DFT results

- BPSG (Si28B6P4O75 model, Si:B:P = 14:3:2), reaction Si-O + HBr → Si-Br + H-O of one molecule with one Si-O bond, at the top of the reaction barrier for one typical 1.61 Å bond, first shell of attacked Si: 4 O, of departing O: 2 Si, starting angle at O 150°: r2SCAN+rVV10 (remark: the glass is a bond-switching model) distance from the attacked Si to the leaving O 1.85 Å, distance from the attacked Si to the molecule's Br 2.57 Å, distance from the molecule's Br to the transferred H 2.06 Å, distance from the leaving O to the transferred H 1.01 Å